DFT results

At the DFT (r2SCAN) level, CsSbP2O8 [P-3] shows an upper limit of the phonon spectrum of 1281 cm⁻¹, a highest zone-center longitudinal optical phonon frequency of 1281 cm⁻¹, an average phonon frequency of 474 cm⁻¹, a TD derived from the average phonon frequency of 909 K, a width of the largest phonon bandgap of 256 cm⁻¹ and a zero-point vibrational energy of 88.1 meV per atom.
At the r2SCAN+rVV10 level, OsY4Br4 [C2/c] (at T = 300 K) shows a wavenumber below which vibrational modes carry 50% of the heat current of 33 cm⁻¹ and a wavenumber below which vibrational modes carry 90% of the heat current of 105 cm⁻¹.